First-principles data

crystal; symmetry; case; theory; remark; isotropic hyperfine parameter a(⁶⁹Ga) [MHz]; b(⁶⁹Ga) (axial hf term, A∥ = a + 2b) [MHz]
wurtzite GaN; P63mc; Rh on Ga's site, charge +1, spin 1/2, about C1 symmetry, nucleus: Ga with 4 N at 1.93 to 1.94 Å, 3.27 Å from the atom with the most spin; hybrid DFT (HSE06); the isotropic part lacks core polarization; 18.3; 3.96